DFT results

| Formula | Space group | Theory | Polaron effective mass mp* (holes) [m_0] |
|---|---|---|---|
| monoclinic C14H10O6U | C2/m, monoclinic | r2SCAN+rVV10 and r2SCAN | 9.7 |